When solid In(hfac)(Me)2 (molecular crystal, SG I41/a, 8 f.u./primitive cell, disordered structure treated as ordered) is calculated with rev-vdW-DF2 (remark: this method missed its lab check on differences between like compounds; probably too high, as the crystal has no thermal expansion or disorder; the volume may be wrong, to judge by measurements; a free molecule has an imaginary mode), the entropy change on sublimation at 298 K and 1 bar is 250 J/(mol K).
We ran transition-state theory on optB88-vdW//r2SCAN+rVV10 on the reaction O-H* + MoOF4 → O-MoOF3* + HF at a full inhibitor layer of acetic acid (bound by AcOH + OH* → C2H3O2* + H2O; 3.4 per nm²), less one molecule per cell, on amorphous SiO2 with 4.1 OH per nm² (1.45 nm² cell, gas at 10 Pa) (remark: not checked against measurements; one patch of a glass that a learned potential made; the slab has a lower form; with estimated vibrations) and found that its log10 of the net rate per site in s⁻¹ at 250 °C, for this reaction in the absence of competing ones is -0.7, its log10 of the net rate per site in s⁻¹ at 400 °C, for this reaction in the absence of competing ones is -0.8 and its log10 of the net rate per site in s⁻¹ at 550 °C, for this reaction in the absence of competing ones is -0.7.